Task: estimate the PET-OMat-S (machine-learned potential) result for hexagonal V2ScN2Br (space group #187).
Answer: K0 117 GPa

Q: What does DFT (PBEsol) give for orthorhombic ordered Mg0.25Cd0.25Hg0.5Se (space group #25)?
A: The volume per atom is 28.3 Å³ per atom.

Q: What does DFT (PBE) give for SmCr9Ga4C (space group I4/mcm)?
A: The unit-cell parameter a is 8.557 Å and the length of lattice vector c is 11.46 Å.

Q: What does DFT (PBE) give for Cd4TeS3 (space group P-43m) (+2.4% uniaxial strain along [111], other dimensions held)?
A: The calculated direct gap Eg,dir is 0.677 eV.